Computed values

HSE06 run on As4O12Si3 (P1) finished: calculated minimum direct energy gap = 5.09 eV, calculated band-gap energy (incl. SOC) = 4.99 eV